Y$_{2}$IrGe, thin (010)-oriented layer, slab thickness of about 8 Å, indexed in the ordered cell, Ir atoms nearest the surface replaced with Rh by PBEsol -> WF 3.57 eV
nickel monoselenide in R-3m, nanosheet, thickness of 3 layers by r2SCAN -> WF 4.85 eV